Computed values

the gas-phase dissociative electron attachment e⁻ + MoSCl2 → MoCl2⁻ + S
functional: r2SCAN-D4//ωB97X-D3(BJ)
remark: not checked against measurements
thermochemical threshold energy at 0 K: 2.45 eV

the gas-phase dissociative electron attachment e⁻ + SiF3(OAc) → SiF2(OAc) + F⁻
functional: r2SCAN-D4//ωB97X-D3(BJ)
remark: not checked against measurements
thermochemical threshold energy at 0 K: 3.53 eV

gas-phase ion-pair formation e⁻ + Al(CH2SiMe3)Cl2 → AlCl2⁻ + CH2SiMe3⁺ (rearranged) + e⁻
functional: ωB97M-V//ωB97X-D3(BJ)
remark: not checked against measurements
thermochemical threshold energy at 0 K: 7.68 eV

gas-phase dissociative ionization e⁻ + BH2Et → BHEt⁺ + H + 2 e⁻
functional: r2SCAN-D4//ωB97X-D3(BJ)
remark: not checked against measurements
thermochemical threshold energy at 0 K: 11.21 eV

the gas-phase dissociative ionization e⁻ + AsHF → AsF + H⁺ + 2 e⁻
functional: ωB97M-V//ωB97X-D3(BJ)
remark: not checked against measurements
thermochemical threshold energy at 0 K: 16.24 eV

the gas-phase ion-pair formation e⁻ + BO(OH) → BO⁻ + OH⁺ + e⁻
functional: r2SCAN-D4//ωB97X-D3(BJ)
remark: not checked against measurements
thermochemical threshold energy at 0 K: 16.60 eV

TaI₄ + I⁻ channel of DEA to gaseous TaI₅
functional: ωB97M-V//ωB97X-D3(BJ)
remark: not checked against measurements
thermochemical threshold energy at 0 K: -1.26 eV

gas-phase dissociative ionization e⁻ + AlEt2Cl → AlEtCl⁺ + C2H5 + 2 e⁻
functional: B2GP-PLYP-D3(BJ)//ωB97X-D3(BJ)
remark: not checked against measurements
thermochemical threshold energy at 0 K: 10.00 eV

the gas-phase dissociative electron attachment e⁻ + Ir(MeCp) → Ir + MeCp⁻
functional: PBE0-D3(BJ)//ωB97X-D3(BJ)
remark: not checked against measurements; includes a large, rough spin-orbit shift
thermochemical threshold energy at 0 K: 1.30 eV

gas-phase electron-impact dissociative ionization NbF₅(PH₃) + e⁻ → PH₃⁺ + NbF₅ + 2e⁻
functional: PBE0-D3(BJ)//ωB97X-D3(BJ)
remark: not checked against measurements
thermochemical threshold energy at 0 K: 10.21 eV

SiCl(NCO) + Cl⁻ channel of DEA to gaseous SiCl₂(NCO)
functional: CCSD(T)//ωB97X-D3(BJ)
remark: not checked against measurements
thermochemical threshold energy at 0 K: -0.70 eV

the gas-phase dissociative electron attachment e⁻ + Si(NEt2)(OMe)2 → Si(NEt2)(OMe) + OCH3⁻
functional: r2SCAN-D4//ωB97X-D3(BJ)
remark: not checked against measurements
thermochemical threshold energy at 0 K: 1.42 eV

the gas-phase dissociative ionization e⁻ + MgH → Mg⁺ + H + 2 e⁻
functional: ωB97M-V//ωB97X-D3(BJ)
remark: not checked against measurements
thermochemical threshold energy at 0 K: 8.85 eV

the gas-phase dissociative electron attachment e⁻ + MeCN → CH2CN⁻ + H, parent molecule: acetonitrile
functional: r2SCAN-D4//ωB97X-D3(BJ)
remark: not checked against measurements
thermochemical threshold energy at 0 K: 2.41 eV

gas-phase dissociative ionization e⁻ + Ir(CNMe) → Ir⁺ + CNMe + 2 e⁻, CNMe: methyl isocyanide
functional: ωB97M-V//ωB97X-D3(BJ)
remark: not checked against measurements; a ground state's spin is unsure
thermochemical threshold energy at 0 K: 11.38 eV

gas-phase dissociative electron attachment e⁻ + SiMeBr → SiBr⁻ + CH3
functional: ωB97M-V//ωB97X-D3(BJ)
remark: not checked against measurements
thermochemical threshold energy at 0 K: 1.93 eV

the gas-phase dissociative ionization e⁻ + MgBr2 → MgBr + Br⁺ + 2 e⁻
functional: CCSD(T)//ωB97X-D3(BJ)
remark: not checked against measurements
thermochemical threshold energy at 0 K: 15.77 eV

gas-phase ion-pair formation e⁻ + MoCpH(CO)3 → MoH(CO)3⁺ + Cp⁻ + e⁻
functional: B2GP-PLYP-D3(BJ)//ωB97X-D3(BJ)
remark: not checked against measurements
thermochemical threshold energy at 0 K: 10.75 eV

gas-phase dissociative electron attachment e⁻ + guan → CH3CHNC(N(CH3)2)NCH(CH3)2 + CH3⁻, parent molecule: the neutral radical of the N,N'-diisopropyl-2-dimethylamidoguanidinato ligand
functional: PBE0-D3(BJ)//ωB97X-D3(BJ)
remark: not checked against measurements
thermochemical threshold energy at 0 K: 1.07 eV

dissociative electron attachment to gas-phase RhCl(NH₂) forming NH₂⁻ and RhCl
functional: CCSD(T)//ωB97X-D3(BJ)
remark: not checked against measurements; a ground state's spin is unsure
thermochemical threshold energy at 0 K: 1.84 eV

gas-phase EI fragmentation pathway VO₂Cl + e⁻ → VO₂ + Cl⁺ + 2e⁻
functional: PBE0-D3(BJ)//ωB97X-D3(BJ)
remark: not checked against measurements
thermochemical threshold energy at 0 K: 17.14 eV

dissociative attachment of a free electron to TaCl₂(NH₂) (gas phase, products TaCl(NH₂)⁻ and Cl)
functional: r2SCAN-D4//ωB97X-D3(BJ)
remark: not checked against measurements; a ground state's spin is unsure
thermochemical threshold energy at 0 K: 4.41 eV

gas-phase dissociative electron attachment e⁻ + AlCl3(NCMe) → AlCl3⁻ + MeCN, NCMe: acetonitrile
functional: r2SCAN-D4//ωB97X-D3(BJ)
remark: not checked against measurements
thermochemical threshold energy at 0 K: -0.19 eV

the gas-phase dissociative ionization e⁻ + SeO2Br2 → SeOBr2 + O⁺ + 2 e⁻
functional: PBE0-D3(BJ)//ωB97X-D3(BJ)
remark: not checked against measurements
thermochemical threshold energy at 0 K: 16.03 eV

gas-phase EI fragmentation pathway TaHF₄ + e⁻ → TaF₄ + H⁺ + 2e⁻
functional: ωB97M-V//ωB97X-D3(BJ)
remark: not checked against measurements
thermochemical threshold energy at 0 K: 16.35 eV

the gas-phase ion-pair formation e⁻ + GaMe3(PH3) → GaMe3⁻ + PH3⁺ + e⁻
functional: B2GP-PLYP-D3(BJ)//ωB97X-D3(BJ)
remark: not checked against measurements
thermochemical threshold energy at 0 K: 10.21 eV

RuI₃ + I⁻ channel of DEA to gaseous RuI₄
functional: CCSD(T)//ωB97X-D3(BJ)
remark: not checked against measurements
thermochemical threshold energy at 0 K: -1.21 eV

dissociative attachment of a free electron to NiOF (gas phase, products NiF⁻ and O)
functional: B2GP-PLYP-D3(BJ)//ωB97X-D3(BJ)
remark: not checked against measurements; a ground state's spin is unsure
thermochemical threshold energy at 0 K: 2.97 eV

gas-phase dissociative ionization e⁻ + Hf(EtCp)(NMe2) → Hf(EtCp) + NMe2⁺ + 2 e⁻
functional: ωB97M-V//ωB97X-D3(BJ)
remark: not checked against measurements; spin-contaminated; a ground state's spin is unsure; the ion is taken intact, though it has a lower isomer
thermochemical threshold energy at 0 K: 12.69 eV

the gas-phase dissociative electron attachment e⁻ + InOF → InF + O⁻
functional: r2SCAN-D4//ωB97X-D3(BJ)
remark: not checked against measurements
thermochemical threshold energy at 0 K: 0.71 eV

WCl₄(NH₂) + Cl⁻ channel of DEA to gaseous WCl₅(NH₂)
functional: ωB97M-V//ωB97X-D3(BJ)
remark: not checked against measurements; far from the other functionals
thermochemical threshold energy at 0 K: -1.89 eV

ionizing collision of an electron with a free SF molecule yielding S + F⁺ + 2e
functional: B2GP-PLYP-D3(BJ)//ωB97X-D3(BJ)
remark: not checked against measurements
thermochemical threshold energy at 0 K: 20.90 eV